Calculated properties

an O vacancy near the interface of SiO2 on Si(111) (5.3 Å into the amorphous SiO2 from interface 1, at a site bonded to 2 Si) was studied in HISS (remark: one site in one model; shallow levels aren't counted), where its stable charge q for E$_{V}$ ≤ E$_{F}$ ≤ E$_{C}$ of Si equals 0.00 e.

Within TASK, a silicon vacancy with 2 added hydrogen atoms near the interface of HfSiO$_{4}$ on silicon(001) (distance from interface 1 3.1 Å, within Si, upper (001) face adjoining HfSiO$_{4}$) (remark: one site in one model; shallow levels aren't counted; includes a wider rearrangement of the stack) is found to have a stable charge q for E$_{V}$ ≤ E$_{F}$ ≤ E$_{C}$ of Si of 0.00 e.

Within TASK, an N dangling bond (backed by two Si) near the interface of Si3N4 on Si(001) (3.3 Å into the amorphous Si3N4 from interface 2) (remark: one site in one model; shallow levels aren't counted) is found to have a stable charge q for E$_{V}$ ≤ E$_{F}$ ≤ E$_{C}$ of Si of -1 e.

Within HISS, an O vacancy with added H and F near the interface of Si4O5N2 on Si(001) (at a depth of 0.3 Å in amorphous Si$_{4}$O$_{5}$N$_{2}$ from interface 1) (remark: one site in one model; shallow levels aren't counted; its depth differs with its charge) is found to have a stable charge q for E$_{V}$ ≤ E$_{F}$ ≤ E$_{C}$ of Si of 0.00 e.